DFT results

| compound | space group | case | method | remark | result |
|---|---|---|---|---|---|
| wurtzite AlN | P63mc | Mg on Al's site next to a vacancy of Al, net spin 2 μB at charge -2 and 1 μB at charge -3 | r2SCAN | the pair isn't bound at some charges; from an extrapolated curve; such barriers missed their lab check, and real ones can be far lower | classical electron-capture energy barrier from the crossing of the configuration-coordinate curves, initial charge -2 1.46 eV |
| bixbyite In₂O₃ | - | H–F defect pair (Hᵢ–Fᵢ), M_tot = 1 μ_B at q = +1, M_tot = 0 μ_B at q = 0 | DD-r²SCAN | the host also self-traps holes; from an extrapolated curve; such barriers missed their lab check, and real ones can be far lower | hole capture barrier Eb (classical, CCD, initial charge state q = 0) 0.00 eV; Marcus barrier for hole capture in charge state 0 0.01 eV |
| cubic Y₂O₃ | - | vanadium on the Y site, Y site with 6 O ligands, mean bond length 2.28 Å, net spin moment 0 μB when the charge is +2 and 1 μB when it is +1 | HSE06 | the host also self-traps holes; such barriers missed their lab check, and real ones can be far lower | hole capture barrier Eb (classical, CCD, initial charge state q = +1) 0.13 eV; Marcus barrier for hole capture in charge state +1 0.07 eV |
| wurtzite GaN | - | N–As defect pair (Nᵢ–As_N), M_tot = 1 μ_B at q = 0, M_tot = 0 μ_B at q = -1 | r2SCAN | the pair isn't bound at some charges; such barriers missed their lab check, and real ones can be far lower | classical electron-capture energy barrier from the crossing of the configuration-coordinate curves, initial charge 0 0.08 eV; Marcus barrier for electron capture in charge state 0 0.07 eV; Marcus barrier for hole capture in charge state -1 1.40 eV |
| monoclinic HfO₂ | - | vacancy–S defect pair (V_O–S_O), on O bonded to 3 Hf at 2.08 Å on average and O bonded to 3 Hf at 2.08 Å on average, magnetization 1 μB per cell at charge -1 and 0 μB per cell at charge -2 | r2SCAN | it has rearranged away from the named sites; one charge is never the lowest (negative U); such barriers missed their lab check, and real ones can be far lower | classical electron-capture energy barrier from the crossing of the configuration-coordinate curves, initial charge -1 0.13 eV; Marcus barrier for electron capture in charge state -1 0.13 eV |
| anatase (TiO₂) | - | Mn on the Ti site, M_tot = 3 μ_B at q = 0, M_tot = 4 μ_B at q = -1 | HISS | the host also self-traps holes; such barriers missed their lab check, and real ones can be far lower | hole capture barrier Eb (classical, CCD, initial charge state q = -1) 0.38 eV; Marcus barrier for hole capture in charge state -1 0.29 eV |
| B4 ZnO | - | vacancy–In defect pair (V_O–In_Zn), total magnetic moment 0 μB for q = +3 and 1 μB for q = +2, metastable configuration at q = +3 | DD-r²SCAN | one charge is never the lowest (negative U); the pair isn't bound at some charges; one vibration describes it poorly; from an extrapolated curve; such barriers missed their lab check, and real ones can be far lower | classical electron-capture energy barrier from the crossing of the configuration-coordinate curves, initial charge +3 0.25 eV |
| β-Ga₂O₃ | C2/m, No. 12 | H–Zn defect pair (Hᵢ–Zn_Ga), Ga site with 4 O ligands, mean bond length 1.84 Å, net spin moment 1 μB when the charge is +1 and 0 μB when it is 0 | HISS | such barriers missed their lab check, and real ones can be far lower | classical electron-capture energy barrier from the crossing of the configuration-coordinate curves, initial charge +1 1.07 eV; Marcus barrier for electron capture in charge state +1 1.40 eV |
| 4H-SiC | - | vacancy–P defect pair (V_C–P_Si), C k site and Si k site, total magnetization 0 μB at defect charge +1 and 1 μB at 0, relaxed to a metastable local minimum at charge +1 | HISS | the carrier changes its orbital on the way; from an extrapolated curve; such barriers missed their lab check, and real ones can be far lower | classical electron-capture energy barrier from the crossing of the configuration-coordinate curves, initial charge +1 0.19 eV |
| hexagonal La2O3 | P-3m1 | C on O's site, net spin 1 μB at charge +3 and 2 μB at charge +2, in a metastable form at charge +3 | HISS | one charge is never the lowest (negative U); the host also self-traps holes; such barriers missed their lab check, and real ones can be far lower | hole capture barrier Eb (classical, CCD, initial charge state q = +2) 0.25 eV; Marcus barrier for hole capture in charge state +2 0.25 eV |
| sinoite (Si₂N₂O) | - | Sb on the Si site, total magnetic moment 1 μB for q = -2 and 0 μB for q = -3, metastable configuration at q = -3 | HSE06 | one charge is never the lowest (negative U); the same atoms are lower as another defect; such barriers missed their lab check, and real ones can be far lower | classical electron-capture energy barrier from the crossing of the configuration-coordinate curves, initial charge -2 0.02 eV; Marcus barrier for electron capture in charge state -2 0.01 eV |
| alpha-quartz SiO₂ | P3₂21, No. 154 | vacancy–Zr defect pair (V_O–Zr_Si), M_tot = 1 μ_B at q = +1, M_tot = 0 μ_B at q = 0 | DD-r²SCAN | one charge is never the lowest (negative U); such barriers missed their lab check, and real ones can be far lower | hole capture barrier Eb (classical, CCD, initial charge state q = 0) 1.89 eV; Marcus barrier for hole capture in charge state 0 1.28 eV |